| Formula | System | Functional | Remark | Highest-frequency Γ mode without LO–TO splitting [cm⁻¹] |
|---|---|---|---|---|
| θ-CuGa2 | biaxially strained by +3% in the (001) plane | DFT-r2SCAN | without LO-TO splitting | 237 |